Computed values

[LAK on r2SCAN geometries] amorphous InGaZnO4 (cooled at 3 K/ps), Zn atom (bonded to 4 O at 1.89 to 2.02 Å), defect-free, quenched sample 7 (remark: such values missed their lab check; a learned potential made the glass; the sign means little, as η is near 1): zinc-67 quadrupolar coupling C_Q = 19.9 MHz